Computed values

Rb$_{2}$CaH$_{4}$ in I4/mmm, #139 | DFT (r2SCAN) | shear modulus G 13.3 GPa | E 32.4 GPa | lateral contraction ratio ν 0.21 | crystallographic density D$_{x}$ 2.41 g/cm^3 | bulk modulus 18.9 GPa | universal elastic anisotropy (A$_{U}$) 0.18
ScAl$_{2}$B$_{28}$ in P1, #1 | DFT (r2SCAN) | pressure derivative of the band gap -13.5 meV/GPa | computed hydrostatic deformation potential of the gap (dE_g/dlnV) 2.62 eV | bulk modulus 193 GPa
C$_{14}$H$_{10}$O$_{2}$N$_{4}$ in P$\bar{1}$, #2 | hybrid DFT (HSE06) | computed energy band gap 4.0 eV
GaSb$_{2}$Te$_{2}$Cl$_{4}$ in P$\bar{1}$, #2 | r2SCAN+rVV10 | occupied Cl 3p band centre relative to the VBM -3.49 eV
Mg13Pt2 in P-1 | DFT (r2SCAN) | orbital-resolved DOS at E$_{F}$ for Pt 5d (eV⁻¹ per Pt atom) 0.11
LiNbTe$_{3}$O$_{12}$ in P2, #3 | DFT (r2SCAN) | number of 4d electrons per niobium atom in filled states 2.5 | occupied Nb 4d band centre relative to the VBM -3.40 eV | number of 5s electrons per tellurium atom in filled states 0.7 | occupied Te 5s band centre relative to the VBM -9.70 eV | number of 5p electrons per tellurium atom in filled states 1.3 | occupied Te 5p band centre relative to the VBM -5.45 eV
CaZr$_{2}$Rh$_{3}$ in P4/mmm, #123 | DFT (r2SCAN) | L* value 69 | CIE 1976 a* coordinate 3 | colour coordinate b* 1 | CIE 1976 a,b chroma 4
ScHf$_{2}$Zr$_{3}$N$_{6}$ in C2/m, #12 | DFT (r2SCAN) | stiffness coefficient c$_{44}$ 194 GPa | stiffness coefficient c$_{55}$ 192 GPa | stiffness coefficient c$_{66}$ 167 GPa | stiffness coefficient c$_{15}$ -34.6 GPa | stiffness coefficient c$_{25}$ 37.2 GPa | stiffness coefficient c$_{35}$ -1.5 GPa
Sr$_{3}$Rh$_{2}$Sn$_{7}$ in Cmmm, #65 | DFT (r2SCAN) | avg. Bader charge (Sr) 1.36 e | avg. Bader charge (Rh) -1.07 e | avg. Bader charge (Sn) -0.28 e
Mg$_{8}$CoGa$_{2}$ in C2/m, #12 | DFT (r2SCAN) | orbital-resolved DOS at E$_{F}$ for Co 3d (eV⁻¹ per Co atom) 0.75 | orbital-resolved DOS at E$_{F}$ for Ga 4s (eV⁻¹ per Ga atom) 0.038 | orbital-resolved DOS at E$_{F}$ for Ga 4p (eV⁻¹ per Ga atom) 0.62
Fr$_{3}$WF$_{8}$ in I$\bar{4}$2m, #121 | hybrid DFT (HSE06) | computed E$_{g}$^dir 3.64 eV
CsYMnBr$_{6}$ in P312, #149 | r2SCAN+U+rVV10 shifted to the HSE06 gap | direct absorption edge (α = 1 μm⁻¹) 4.95 eV | computed energy difference ΔE (absorption onset minus band gap) 0.14 eV | direct absorption edge (α = 10 μm⁻¹) 5.65 eV | direct-transition absorption coefficient α(589 nm) 0.00 per μm | ideal solar cell efficiency η (thickness L = 0.5 μm, direct absorption) 0.0 %
K3NaAg2H6 in P-3m1 | r2SCAN + spin-orbit coupling | E$_{g}$ (r2SCAN+SOC) 2.10 eV
CsW$_{2}$O$_{6}$ in I4$_{1}$/amd, #141 | r2SCAN+U | volume 15 A^3/atom
CaAgF4 in I41/a | DFT (r2SCAN) | volume 14 A^3/atom
Sr$_{2}$Pt$_{5}$Ga$_{4}$ in Fmmm, #69 | DFT (r2SCAN) | stiffness coefficient c$_{11}$ 220 GPa | stiffness coefficient c$_{12}$ 64.1 GPa | stiffness coefficient c$_{13}$ 96.9 GPa | stiffness coefficient c$_{22}$ 140 GPa | stiffness coefficient c$_{23}$ 75.5 GPa | stiffness coefficient c$_{33}$ 202 GPa